Calculated properties

We ran SOGGA on monoclinic Cu<sub>2</sub>Al<sub>2</sub>Te<sub>3</sub>Se (space group C2, monoclinic) and found that its calculated band-gap energy is 0.95 eV. We ran hybrid DFT (HSE06) on tetragonal Y<sub>6</sub>AlSn (space group P4/mmm, tetragonal) and found that its calculated band-gap energy is 0.00 eV. We ran DD-r2SCANH on orthorhombic CsHO (space group Cmc2<sub>1</sub>, orthorhombic) (-3% biaxial strain parallel to (001)) and found that its calculated band-gap energy is 7.52 eV. We ran DFT (LDA) on Hg2SiSeS3 (space group P1) and found that its calculated band-gap energy is 0.95 eV.